DFT results

H at an interstitial site near the interface between HfO2/SiO2 and strained Si0.5Ge0.5(001) (in-plane lattice parameter of Si), 6.7 Å into the Si0.5Ge0.5 from interface 1, the upper (001) face of Si0.5Ge0.5 against SiO2, bonded to 1 Ge + 1 Si at charge +1, bonded to 1 Si at charge -1 / TASK (remark: one site in one model; one charge is only metastable; the same calculation in HSE06 missed its lab check) / (0/-1) charge transition level above the VBM of Si0.5Ge0.5 -0.06 eV
the transition state for diffusion of H into the Ni/Si-terminated NiSi(111) surface, axes b < a < c, the most weakly bound atom of an adsorbed layer of 10.4 H atoms/nm² (8 per cell), with the others left on the surface, between its most stable site up to 2.15 Å deep and that 2.15 to 4.3 Å deep / rev-vdW-DF2 / H vibrational frequency (lower of two transverse modes, frozen lattice) 703 cm⁻¹ / higher of the two H vibrational frequencies perpendicular to the path (host atoms fixed) 2009 cm⁻¹